Simulation summary

the gas-phase dissociative electron attachment e⁻ + AlMe(O2CH) → Al(O2CH) + CH3⁻ was studied in r²SCAN-D4//ωB97X-D3(BJ) (remark: not checked against measurements), where its thermochemical onset at 0 K equals 2.14 eV. the gas-phase dissociative electron attachment e⁻ + TiF3(OH) → TiF2(OH)⁻ + F was studied in PBE0-D3(BJ)//ωB97X-D3(BJ) (remark: not checked against measurements), where its thermochemical onset at 0 K equals 5.05 eV. Within PBE0-D3(BJ)//ωB97X-D3(BJ), the gas-phase dissociative ionization e⁻ + SnF(dmamp) → SnF⁺ + dmamp + 2 e⁻ (dmamp: 1-dimethylamino-2-methyl-2-propoxo) (remark: not checked against measurements) is found to have a thermochemical onset at 0 K of 11.37 eV. the gas-phase ion-pair formation e⁻ + AsO(OH)2 → As(OH)2⁺ + O⁻ + e⁻ was studied in ωB97M-V//ωB97X-D3(BJ) (remark: not checked against measurements), where its thermochemical onset at 0 K equals 9.51 eV. Within B2GP-PLYP-D3(BJ)//ωB97X-D3(BJ), gas-phase dissociative attachment (e + GeCl3(NiPr2) → NiPr2 + GeCl3⁻) (remark: not checked against measurements) is found to have a thermochemical onset at 0 K of -0.67 eV. the electron-induced loss of a singly charged chlorine cation from gas-phase WSCl3 leaving neutral WSCl2 and 2 free electrons was studied in r²SCAN-D4//ωB97X-D3(BJ) (remark: not checked against measurements; a ground state's spin is unsure), where its thermochemical onset at 0 K equals 16.98 eV. gas-phase OH⁺ formation via e⁻ + Nb(OH)2 → Nb(OH) + OH⁺ + 2e⁻ was studied in ωB97M-V//ωB97X-D3(BJ) (remark: not checked against measurements), where its thermochemical onset at 0 K equals 18.49 eV. Within ωB97M-V//ωB97X-D3(BJ), ion-pair production in the gas phase (e + CF3CH=CF2 → CF2CHCF2⁺ + F⁻ + e) (parent molecule: 1,1,3,3,3-pentafluoropropene) (remark: not checked against measurements) is found to have a thermochemical onset at 0 K of 9.05 eV. Within B2GP-PLYP-D3(BJ)//ωB97X-D3(BJ), electron attachment to an isolated SnCl(NH2) molecule with dissociation into neutral SnCl and the NH2⁻ anion (remark: not checked against measurements) is found to have a thermochemical onset at 0 K of 2.61 eV. Within r²SCAN-D4//ωB97X-D3(BJ), the gas-phase ion-pair formation e⁻ + Ta(iPr)F4 → Ta(iPr)F3⁺ (rearranged) + F⁻ + e⁻ (remark: not checked against measurements) is found to have a thermochemical onset at 0 K of 9.44 eV. the gas-phase dissociative ionization e⁻ + RuCl3Br → RuCl2Br + Cl⁺ + 2 e⁻ was studied in PBE0-D3(BJ)//ωB97X-D3(BJ) (remark: not checked against measurements; a ground state's spin is unsure), where its thermochemical onset at 0 K equals 15.40 eV. the reaction WCl(NH2)(g) + e⁻ → W(NH2)⁺(g) + Cl(g) + 2e⁻ was studied in B2GP-PLYP-D3(BJ)//ωB97X-D3(BJ) (remark: not checked against measurements; a ground state's spin is unsure), where its thermochemical onset at 0 K equals 11.45 eV. Within B2GP-PLYP-D3(BJ)//ωB97X-D3(BJ), the gas-phase dissociative ionization e⁻ + Si(NH2)(OMe)3 → Si(OMe)3⁺ + NH2 + 2 e⁻ (remark: not checked against measurements) is found to have a thermochemical onset at 0 K of 10.85 eV. Within CCSD(T)//ωB97X-D3(BJ), the reaction SiH3O(g) + e⁻ → Si(O)H2(g) + H⁻(g) (parent molecule: siloxy radical) (remark: not checked against measurements) is found to have a thermochemical onset at 0 K of 0.48 eV. Within PBE0-D3(BJ)//ωB97X-D3(BJ), the H-loss channel forming PH(NCO)⁻ in DEA to gaseous PH2(NCO) (remark: not checked against measurements) is found to have a thermochemical onset at 0 K of 1.63 eV. Within B2GP-PLYP-D3(BJ)//ωB97X-D3(BJ), the gas-phase ion-pair formation e⁻ + SbCl2(SMe) → SbCl(SMe)⁺ + Cl⁻ + e⁻ (remark: not checked against measurements) is found to have a thermochemical onset at 0 K of 7.25 eV. the reaction W(O)H2(g) + e⁻ → WH2(g) + O⁻(g) was studied in B2GP-PLYP-D3(BJ)//ωB97X-D3(BJ) (remark: not checked against measurements), where its thermochemical onset at 0 K equals 6.45 eV. the gas-phase ion-pair formation e⁻ + (SiMeCl2)2 → CH3SiClSiCl2CH3⁺ (rearranged) + Cl⁻ + e⁻ (parent molecule: 1,1,2,2-tetrachloro-1,2-dimethyldisilane) was studied in r²SCAN-D4//ωB97X-D3(BJ) (remark: not checked against measurements), where its thermochemical onset at 0 K equals 7.88 eV. the gas-phase dissociative ionization e⁻ + Si(OMe)3(StBu) → Si(OMe)3 + StBu⁺ (rearranged) + 2 e⁻ was studied in PBE0-D3(BJ)//ωB97X-D3(BJ) (remark: not checked against measurements), where its thermochemical onset at 0 K equals 10.24 eV. Within B2GP-PLYP-D3(BJ)//ωB97X-D3(BJ), the gas-phase dissociative ionization e⁻ + BMe2(OSiH3) → BMe2⁺ + SiH3O + 2 e⁻ (remark: not checked against measurements) is found to have a thermochemical onset at 0 K of 12.42 eV. the gas-phase dissociative electron attachment e⁻ + MoO(OH) → MoO⁻ + OH was studied in r²SCAN-D4//ωB97X-D3(BJ) (remark: not checked against measurements; a ground state's spin is unsure), where its thermochemical onset at 0 K equals 4.00 eV. the gas-phase dissociative ionization e⁻ + TiCl3(OPh) → TiCl2(OPh)⁺ + Cl + 2 e⁻ was studied in ωB97M-V//ωB97X-D3(BJ) (remark: not checked against measurements; a ground state's spin is unsure), where its thermochemical onset at 0 K equals 12.04 eV. Within ωB97M-V//ωB97X-D3(BJ), the electron-induced heterolytic dissociation TaCl5(AsH3) → TaCl5⁻ + AsH3⁺ in the gas phase (remark: not checked against measurements) is found to have a thermochemical onset at 0 K of 7.45 eV. Within CCSD(T)//ωB97X-D3(BJ), the electron-induced heterolytic dissociation RuF(CO)2 → RuF(CO)⁻ + CO⁺ in the gas phase (remark: not checked against measurements) is found to have a thermochemical onset at 0 K of 13.87 eV. the gas-phase ion-pair formation e⁻ + Ge2 → Ge⁺ + Ge⁻ + e⁻ (parent molecule: digermanium) was studied in r²SCAN-D4//ωB97X-D3(BJ) (remark: not checked against measurements), where its thermochemical onset at 0 K equals 9.48 eV. Within r²SCAN-D4//ωB97X-D3(BJ), the Cl-loss channel forming InCl(NSi2H6)⁻ in DEA to gaseous InCl2(NSi2H6) (remark: not checked against measurements) is found to have a thermochemical onset at 0 K of 0.53 eV. Within CCSD(T)//ωB97X-D3(BJ), the gas-phase ion-pair formation e⁻ + TeHEt → TeH⁻ + C2H5⁺ + e⁻ (remark: not checked against measurements) is found to have a thermochemical onset at 0 K of 8.21 eV. Within r²SCAN-D4//ωB97X-D3(BJ), the reaction CCl2BrI(g) + e⁻ → CCl2I⁺(g) + Br(g) + 2e⁻ is found to have a thermochemical onset at 0 K of 9.84 eV. Within B2GP-PLYP-D3(BJ)//ωB97X-D3(BJ), the gas-phase dissociative ionization e⁻ + Fe(dmbd)(CO)2 → Fe(CO)2 + dmbd⁺ + 2 e⁻ (dmbd: 2,3-dimethylbutadiene) (remark: not checked against measurements; a ground state's spin is unsure; spin-contaminated) is found to have a thermochemical onset at 0 K of 9.99 eV. Within r²SCAN-D4//ωB97X-D3(BJ), the gas-phase dissociative electron attachment e⁻ + AsHPh → AsPh⁻ + H (remark: not checked against measurements) is found to have a thermochemical onset at 0 K of 1.63 eV. the gas-phase ion-pair formation e⁻ + Ni(OH)(acac) → Ni(acac)⁺ + OH⁻ + e⁻ (acac: acetylacetonato) was studied in B2GP-PLYP-D3(BJ)//ωB97X-D3(BJ) (remark: not checked against measurements), where its thermochemical onset at 0 K equals 9.04 eV. the gas-phase dissociative ionization e⁻ + SnCl4(OH2) → SnCl4 + H2O⁺ + 2 e⁻ was studied in B2GP-PLYP-D3(BJ)//ωB97X-D3(BJ) (remark: not checked against measurements), where its thermochemical onset at 0 K equals 12.73 eV.